First-principles data

NbPt2, (110)-cut slab, ≈10 Å thick, Nb → Hf substitution at the outermost Nb sites
functional: PBEsol
electronic density of states near the Fermi level (within about 0.2 eV): 0.512 states/eV per atom

rock-salt PbPo, (0 0 1) slab, 13.1 Å slab
functional: HSE12s
valence band maximum below the vacuum level: 4.72 eV

Mg2WRh3 (space group P4/mmm), Sn_Mg, on 1 of 8 sublattice sites
functional: PBEsol
substitution energy: -0.88 eV

K2CdGeO4 (space group I-4)
functional: r2SCAN
remark: doubtful
harmonic mean of the directional hole effective masses: 5.070 m0

HgZn3STe3 (space group Amm2)
functional: mBEEF
effective mass of electrons: 0.08 m0

Zn3V2O8 (space group Cmce), Ag_Zn (site 2 of 2), on 1 of 6 sublattice sites
functional: HSE06
unit-cell parameter a: 6.112 angstrom
unit-cell parameter b: 11.59 angstrom
unit-cell edge length c: 8.447 angstrom
mean dopant-site bond length (CN = 6): 2.249 angstrom
volumetric strain based on volume per atom: 2.812 %

Cu2ZnSnSe4 (space group I-42m), Zr substituting for Cu, 1 in 10
functional: GAM
remark: doubtful: it includes the strain energy of another functional's geometry
substitution energy: 0.11 eV

YScAu2Ge2 (space group P3m1)
functional: rev-vdW-DF2
electronic density of states near the Fermi level (within about 0.2 eV): 0.337 states/eV per atom

InGa5Al2N8 (space group P3m1), Cu_i[0], 48 atoms per supercell
functional: HSE06
remark: doubtful
calculated largest energy gap near the Fermi level: 1.063 eV
total spin magnetic moment of the cell: 0.500 μB
maximum local spin moment: 0.061 μB

MnFe2Si (space group Fm-3m), Be substituting for Fe, 25% Be
functional: r2SCAN
electronic density of states near the Fermi level (within about 0.4 eV): 0.703 states/eV per atom
spin polarization around the Fermi energy: -3.17 %
total spin magnetic moment of the cell: 10.04 μB
maximum local spin moment: 2.680 μB

TaNbCu2Al2 (space group Amm2), Al_Cu[0] (site 2 of 3), 36 atoms per supercell
functional: HSE06
electronic density of states near the Fermi level (within about 0.4 eV): 0.378 states/eV per atom

ThIrBi (space group F-43m), (1 1 0) slab, 4.8 Å slab
functional: mTASK
valence band maximum below the vacuum level: 2.82 eV

RbGaSbH (space group P3m1), Si_Sb, on 1 of 9 sublattice sites
functional: HSE06
calculated largest energy gap near the Fermi level: 1.399 eV
calculated energy separation between the highest filled and lowest empty states: 0.000 eV

PdIn (space group Pm-3m), Ga_Pd, on 1 of 16 sublattice sites
functional: HSE06
electronic density of states near the Fermi level (within about 0.4 eV): 0.270 states/eV per atom

CaRh3O4 (space group Pm-3n)
functional: HSE06
electronic density of states near the Fermi level (within about 0.4 eV): 0.427 states/eV per atom

Pt5Ni7 (space group C2/m)
functional: HISS
calculated electronic band gap: 0.00 eV

chalcopyrite ZnSiAs2 (space group I-42d), Mn_Zn, on 1 of 10 sublattice sites
functional: HSE06
unit-cell parameter a: 5.649 angstrom
unit-cell edge length c: 10.93 angstrom
mean dopant-site bond length (CN = 4): 2.534 angstrom
volumetric strain based on volume per atom: 0.584 %

La2NiCuO6 (space group R-3), (11-20) slab, 10.9 Å slab
functional: LDA
remark: doubtful: it includes the strain energy of another functional's geometry
surface energy γ: 1.36 J m-2

La7Ac (space group Fm-3m)
functional: PBEsol
V/N: 34.8 Å³/atom

AgCu3 (space group P4/mmm)
functional: r2SCAN
unit-cell parameter a: 2.694 angstrom
unit-cell edge length c: 7.138 angstrom
ρ: 9.567 g cm⁻³
average nearest-neighbor distance ⟨dNN⟩: 2.542 angstrom
shortest interatomic distance: 2.492 angstrom

LuH2Br (space group R-3m)
functional: rVV10
harmonic mean of the directional hole effective masses: 0.259 m0
modulus of rigidity (Hill average): 24.29 GPa
VRH-averaged elastic modulus E: 61.37 GPa
C11: 134.0 GPa
C12: 37.68 GPa

B19′ NiTi, (1 0 0) slab, 8.4 Å slab
functional: LDA
WF: 3.44 eV

SrIrCuZn (space group R3m), (11-20) slab, 10.7 Å slab
functional: r2SCAN
average nearest-neighbor distance ⟨dNN⟩: 2.582 angstrom
slab thickness between the outermost nuclei: 8.819 angstrom
shortest interatomic distance: 2.448 angstrom

Ti2RhSi2 (space group P4/mbm), Ga substituting for Si, 1 in 12
functional: r2SCAN
unit-cell parameter a: 6.129 angstrom
unit-cell edge length c: 3.889 angstrom
mean dopant-site bond length (CN = 9): 2.596 angstrom
volumetric strain based on volume per atom: 0.601 %

Hf3Ti3C2N4 (space group P4mm)
functional: vdW-DF
electronic density of states near the Fermi level (within about 0.4 eV): 0.307 states/eV per atom

Y2Pt4Al3Ge (space group P-4m2), neutral Al vacancy (4-fold site), 30-atom cell
functional: r2SCAN
electronic density of states near the Fermi level (within about 0.4 eV): 0.465 states/eV per atom

MnFe3Si4 (space group R3), Co_Fe, on 1 of 12 sublattice sites
functional: PBEsol
unit-cell parameter a: 6.244 angstrom
unit-cell edge length c: 7.654 angstrom
mean dopant-site bond length (CN = 13): 2.530 angstrom
volumetric strain based on volume per atom: -0.045 %

HgTeSe2 (space group C2/m), sheet, 2 layers
functional: LDA
cleaving energy: 0.51 J m-2

half-Heusler TiNiGe (space group F-43m), (1 1 0) slab, 7.9 Å slab
functional: r2SCAN
E_vac − E_CBM: 4.05 eV

Sr3V2AsO7 (space group Cm), large pair separation
functional: vdW-DF-cx
remark: doubtful: the moment doesn't fit the electron count, so bands are partly filled on this k-mesh
total spin magnetic moment of the cell: 1.503 μB
maximum local spin moment: 0.675 μB

Cu2CdGeS2Se2 (space group C2), Ga substituting for Cd, 1 in 4
functional: r2SCAN
unit-cell parameter a: 12.11 angstrom
unit-cell parameter b: 5.610 angstrom
unit-cell edge length c: 5.621 angstrom
mean dopant-site bond length (CN = 4): 2.402 angstrom
volumetric strain based on volume per atom: -0.508 %

Y8SiTe3Se3 (space group R-3m), neutral Te-on-Se antisite, 30-atom cell
functional: r2SCAN
mean outward relaxation of the nearest neighbours around the defect: 0.130 angstrom
max. displacement of host atoms: 0.160 angstrom